{"compound": "Ga1 Ti1 Zn2", "space_group": "P4/mmm", "method": "DFT-r2SCAN", "ΔHf [eV per atom]": -0.4}
{"compound": "Rh5 Sc4 Ti1", "space_group": "P4/mmm", "method": "DFT-r2SCAN", "ΔHf [eV per atom]": -1.0}
{"compound": "SrCu2AgSb2", "space_group": "P-3m1", "method": "DFT-r2SCAN", "ΔHf [eV per atom]": -0.4}
{"compound": "In4 La3 Mg7", "space_group": "C2/m", "method": "DFT-r2SCAN", "ΔHf [eV per atom]": -0.4}
{"compound": "Tb5Br8", "space_group": "C2/m", "method": "r²SCAN+rVV10", "ΔHf [eV per atom]": -1.7}
{"compound": "As1 Cu1 K1 O4", "space_group": "I-4", "method": "DFT-r2SCAN", "ΔHf [eV per atom]": -1.4}
{"compound": "Ag4Ga3", "space_group": "R-3", "method": "DFT-r2SCAN", "ΔHf [eV per atom]": 0.1}
{"compound": "Rh2 Zn1", "space_group": "C2/m", "method": "DFT-r2SCAN", "ΔHf [eV per atom]": -0.2}